Compound & Functional & Work of separation W_sep [J/m²] & Shortest interatomic distance across the interface [Å] & Interface dipole Δ [eV] \\
\hline
R-3m Sb2Te3(0001) on R-3m NaRhO2(10-14) & r²SCAN+rVV10 & 0.612 & 2.63 & 0.547 \\